Au1 Co3 O6 (P-1, No. 2); r²SCAN+U; net spin moment 0.00 Bohr magnetons per atom
Hf1 N4 Si2 (Cc, No. 9); DFT-r2SCAN; net spin moment 0.00 Bohr magnetons per atom
spinel Ti2SiN4; DFT-r2SCAN; net spin moment 0.00 Bohr magnetons per atom
Be1 Ge1 Te6 W2 (P312, No. 149); r²SCAN+rVV10; net spin moment 0.00 Bohr magnetons per atom
Hf1 Nb2 O7 (P-1, No. 2); r²SCAN+rVV10; net spin moment 0.00 Bohr magnetons per atom
Au1 La1 Sn1 (P6_3mc, No. 186); DFT-r2SCAN; net spin moment 0.00 Bohr magnetons per atom
Ba1 In2 Pt5 (Imm2, No. 44); DFT-r2SCAN; net spin moment 0.00 Bohr magnetons per atom
Si1 Sn1 Ti1 (P-3m1, No. 164); DFT-r2SCAN; net spin moment 0.00 Bohr magnetons per atom
Cu1 F2 O3 W1 (P2_1/m, No. 11); r²SCAN+U+rVV10; net spin moment 0.00 Bohr magnetons per atom
Al1 O5 Rh1 Zr1 (Pbam, No. 55); DFT-r2SCAN; net spin moment 0.00 Bohr magnetons per atom
O4 Pb3 Ti1 (Pmc2_1, No. 26); r²SCAN+U+rVV10; net spin moment 0.00 Bohr magnetons per atom
GaGeCO6 (P-1); r²SCAN+rVV10; net spin moment 0.00 Bohr magnetons per atom